Simulation summary

At the r²SCAN level, a neutral missing iron atom (v$_\text{Fe}$) in triclinic Al$_2$Fe$_3$Si$_3$ (P$\bar{1}$) shows a change in total cell magnetization due to one vacancy of 0.00 Bohr magnetons. At the r²SCAN level, a neutral O vacancy in GeAs2O7 (P-1) shows a change in total cell magnetization due to one vacancy of 0.00 Bohr magnetons. At the r²SCAN level, a neutral missing iron atom (Va$_\text{Fe}$) in orthorhombic VFe$_2$Si (Ama2) shows a change in total cell magnetization due to one vacancy of -5.22 Bohr magnetons. According to r²SCAN, a neutral N vacancy in YAl4N5 (R3m) has a change in total cell magnetization due to one vacancy of 1 Bohr magnetons. At the r²SCAN level, a neutral missing germanium atom (v$_\text{Ge}$) in hexagonal Ta$_2$GeC (P6$_3$/mmc) shows a change in total cell magnetization due to one vacancy of 0.00 Bohr magnetons. At the r²SCAN level, a neutral missing manganese atom (v$_\text{Mn}$) in tetragonal Pt$_2$MnLi (I4/mmm) shows a change in total cell magnetization due to one vacancy of 4.63 Bohr magnetons. According to r²SCAN, a neutral missing sulfur atom (v$_\text{S}$) in hexagonal CuRa$_4$AsS$_3$ (P6$_3$/mmc) has a change in total cell magnetization due to one vacancy of 0.00 Bohr magnetons. According to r²SCAN, a neutral C vacancy in Hf2TiNb4C5 (C2/m) has a change in total cell magnetization due to one vacancy of 0.00 Bohr magnetons.